First-principles data

Q: What does DFT-r2SCAN give for monoclinic ZrSnO4 (space group C2/c)?
A: The mean phonon frequency (Zr) is 215 cm-1, the mean phonon frequency (Sn) is 209 cm-1 and the mean phonon frequency (O) is 456 cm-1.

Q: What does r2SCAN+rVV10 give for HfSeS (space group P21/m)?
A: The mean phonon frequency (Hf) is 110 cm-1, the mean phonon frequency (Se) is 158 cm-1 and the mean phonon frequency (S) is 263 cm-1.